When a Si dangling bond (backed by two O and one Si) with added NH2 near the interface of SiO2 on Si(001) (model 2) (0.9 angstroms inside the SiO₂ (amorphous) from interface 1) is calculated with r²SCAN (remark: one site in one model; its depth differs with its charge; this method missed its lab check), the N-H bond length (charge state 0) is 1.005 Å, the harmonic N-H stretch wavenumber (charge state 0) is 3624 cm-1, the anharmonic N-H stretch wavenumber (charge state 0) is 3473 cm-1, the harmonic N-D stretch wavenumber (charge state 0) is 2648 cm-1 and the anharmonic N-D stretch wavenumber (charge state 0) is 2567 cm-1.

When a •N≡Ga3 dangling bond with an added H, near the interface of HfO₂ on GaN(0001) (depth 1.2 Å in the GaN, N-polar (000-1) face against HfO₂, interface 2) is calculated with r²SCAN (remark: one site in one model; this method missed its lab check), the N-H bond length (charge state 0) is 1.025 Å, the harmonic N-H stretch wavenumber (charge state 0) is 3347 cm-1, the anharmonic N-H stretch wavenumber (charge state 0) is 3175 cm-1, the harmonic N-D stretch wavenumber (charge state 0) is 2446 cm-1 and the anharmonic N-D stretch wavenumber (charge state 0) is 2353 cm-1.

We ran r²SCAN on a C dangling bond (backed by three C, a C on a Si site of the top layer) with added NH2 near the interface of SiO2 on the polar faces of 4H-SiC (model 4) (1.1 Å inside 4H-SiC from interface 1, SiO₂/4H-SiC on the (0001) Si face) (remark: one site in one model; its depth differs with its charge; this method missed its lab check) and found that its N-H bond length (charge state 0) is 1.010 Å, its harmonic N-H stretch wavenumber (charge state 0) is 3574 cm-1, its anharmonic N-H stretch wavenumber (charge state 0) is 3431 cm-1, its harmonic N-D stretch wavenumber (charge state 0) is 2612 cm-1 and its anharmonic N-D stretch wavenumber (charge state 0) is 2535 cm-1.